formula & symmetry & method & convex hull distance ΔE$_{hull}$ [meV per atom] & cohesive energy of the solid [eV per atom] & density [g/cm3] \\
\hline
Ba1 F8 La2 & No. 12 & DFT (r2SCAN) & 95 & 5.87 & 5.25 \\